Q: What does LDA give for GeSiCSn (Pmn21) (-2% uniaxial strain along [001])?
A: The atomic volume is 17 Å³ per atom.

Task: estimate the PET-OMAD-S (machine-learned potential) result for Y2Al2GeSi (Amm2).
Answer: atomic volume 19 Å³ per atom

Q: What does rev-vdW-DF2 give for BiTeI (P2$_1$/c)?
A: The atomic volume is 41 Å³ per atom.

Task: estimate the PBEsol result for HfZrGe2O8 (I-4) (-3% biaxial strain in the (001) plane).
Answer: atomic volume 10 Å³ per atom

Q: What does LDA give for GeSi3 (R-3m)?
A: The atomic volume is 20 Å³ per atom.

Q: What does PBE give for SrCaZr$_2$O$_6$ (P4/mmm)?
A: The atomic volume is 14 Å³ per atom.

Task: estimate the r2SCAN result for HfZr$_2$Nb$_2$N$_5$ (R3m).
Answer: atomic volume 11 Å³ per atom

Task: estimate the PBEsol result for SnGe$_3$O$_8$ (Cmmm).
Answer: atomic volume 10 Å³ per atom